- dried amorphous SiO2, with strained, exposed Si and 1.4 free OH per nm², O atom (bonded to H and O, and to Si of the surface; donating an H bond to O) of intact adsorbed H2O2, coverage 0.69 per nm²: r2SCAN on r2SCAN+rVV10 geometries (remark: one small patch, and a learned potential made the glass; the surface is metastable, as it has a lower form; less sure, as electrons probably drifted into a level that the hole pulls down) Bader charge of O (with the core hole, counting its charge) -0.55 e, adsorbate's gain of Bader electrons with the core hole (which overstates the charge transfer) 0.26